DFT results

monoclinic K4MgZnSn2 (space group C2/m, no. 12) by derived from HSE06 under pressure (with r2SCAN's cells and pressures) -> magnitude of the band gap volume deformation potential (HSE06) 0.12 eV
K3Na2Se4I (space group P63/mmc) by derived from HSE06 under pressure (with r2SCAN+rVV10's cells and pressures) -> magnitude of the band gap volume deformation potential (HSE06) 0.02 eV